DFT results

InGa5Te3Se3 (space group Cm) (+1% biaxial strain in the (001) plane) was studied in vdW-DF-cx, where its hole mass (harmonic mean over directions) equals 0.414 m_e.